DFT results

HSE run on WC-type molybdenum monocarbide finished: calculated band gap = 0.0 eV; vs expt.: MoC (phase not stated): band gap 0 eV (a metal, no gap)
GGA-PBEsol run on AuSn2 [Fm-3m] finished: density of states within about 0.4 eV of the Fermi level = 0.492 states/eV per atom
r²SCAN run on reidite (ZrSiO4) [I41/a] finished: onset of strong absorption (10 per μm) = 4.930 eV, reflectance at 589 nm = 12.23 %, refractive index at 589 nm = 2.075, extinction coefficient at 589 nm = 0.000, refractive index at 193 nm = 2.618, extinction coefficient at 193 nm = 0.525; vs expt.: ZrSiO4 (zircon, I41/amd): refractive index 1.92 (at 589 nm, 298 K)
HSE run on Mg2La3Sn [Cmmm] finished: calculated band gap = 0.0 eV
MACE-MPA-0 (machine-learned potential) run on Y₅B [R-3m] finished: elastic constant C44 = 19.99 GPa, highest zone-centre vibration of the computed cell = 335.2 cm⁻¹, Poisson's ratio (Hill average) = 0.288, longitudinal speed of sound in a polycrystal = 3.888 km/s, transverse speed of sound in a polycrystal = 2.120 km/s, elastic Debye temperature = 230.0 K
PET-MAD-S 1.6 (machine-learned potential) run on RhAuCd2In2 [P4/mmm], 4 + 4 superlattice finished: formation energy = -0.2 eV per atom
r²SCAN run on Sc2SbS [R-3m] finished: formation energy = -1.6 eV per atom
GGA-PBEsol run on LaNi₂Pb [Pmma] finished: density of states within about 0.4 eV of the Fermi level = 0.733 states/eV per atom